r²SCAN+rVV10 predicts that CF3 on an otherwise clean Mo(110) surface (coverage 0.89 × 10¹⁴ cm⁻², molecular state) has a shortest F(adsorbate)-Mo(surface) bond length of 2.36 Å, a shortest C(adsorbate)-Mo(surface) bond length of 2.23 Å and a largest Δr(C–F) upon adsorption of 0.119 Å.
vdW-DF2 gives adsorbed atomic fluorine on the pristine β-Mo2N(001) surface (coverage of 0.69 nm⁻²) (remark: the surface is metastable, as it has a lower form; a bond of the surface opens) a shortest F(adsorbate)-Mo(surface) bond length of 1.96 Å.